Ba2SbAs2 [P4/mbm] was studied in r2SCAN+rVV10, where its mean Bader charge (Ba) equals 1.27 e, its mean Bader charge (Sb) equals -0.67 e and its mean Bader charge (As) equals -0.93 e. Within DFT (r2SCAN), La2NpTaN6 [P2_1/c] is found to have a mean Bader charge (La) of 1.98 e, a mean Bader charge (Np) of 2.42 e, a mean Bader charge (Ta) of 2.63 e and a mean Bader charge (N) of -1.50 e.